DFT results

Calculations on orthorhombic AlBiBa2Te5 in #36 with r2SCAN+rVV10 shifted to the HSE06 gap yield a calculated energy difference ΔE (absorption onset minus band gap) of 0.21 eV, a direct absorption onset at α = 10 μm⁻¹ of 2.55 eV, an α_dir(589 nm) of 1.6 per μm and a limiting efficiency of a 0.5-micrometre-thick solar cell based on the direct absorption spectrum of 20.0 %.
With r2SCAN shifted to the HSE06 gap, we obtain for tetragonal Cu3PS4 in #121 a calculated energy difference ΔE (absorption onset minus band gap) of 0.25 eV, a direct absorption onset at α = 10 μm⁻¹ of 2.66 eV, an α_dir(589 nm) of 0.00 per μm and a limiting efficiency of a 0.5-micrometre-thick solar cell based on the direct absorption spectrum of 13.2 %.